the first intermediate in the aqueous cleavage of the Ge-S bond of Ge(OH)3-SGeH3 (a cluster model of sulfur-passivated germanium) by H2O2 (keeping its O-O bond) (3 further explicit waters, etchant at 1 mol/L, associative path; at this point: adduct) was studied in ωB97M-V/SMD//B3LYP-D4, where its bond order (Wiberg) of the Ge–S linkage to the departing fragment equals 0.89, its intrinsic atomic orbital partial charge on the central germanium atom equals 1.48 e and its IAO charge on the leaving S equals -0.50 e.